| compound | system | theory | remark | activation energy (Ea) relative to the adsorbed reactant state [eV] | transition-state energy referenced to the vapor-phase reactant [eV] |
|---|---|---|---|---|---|
| the reaction Ru(C2H5)Cp(CO)2* → Ru(C2H5)(CO)2* + (Cp)* on Ru(10-15) precovered with 8.9 NH per nm² | 1.69 nm² cell | rev-vdW-DF2 | this method missed its lab check on clean surfaces' barriers; the barrier may be too high, as the path starts above the reactants' lowest state; only an estimate, as no saddle converged | 2.65 | 1.02 |